First-principles data

DD-RSH-CAM run on Pb2ZrTiO6 (space group R3m, #160), Cr incorporated on the Pb sublattice, on the 3a site with 9 O neighbours at a mean 2.77 Å (remark: this charge state isn't settled) finished: Cr–O nearest-neighbour bond length for charge -1 = 2.00 Å, off-center distance of the Cr dopant, charge state -1 = 1.28 Å, Cr–O nearest-neighbour bond length for charge -2 = 2.08 Å, off-center distance of the Cr dopant, charge state -2 = 0.67 Å, Cr–O nearest-neighbour bond length for charge -4 = 1.99 Å, off-center distance of the Cr dopant, charge state -4 = 1.91 Å